Computed values

[PBEsol] Ti2W3CN4 in P3m1 (remark: without LO-TO splitting): highest phonon wavenumber at q = 0 (without LO–TO splitting) = 721 cm-1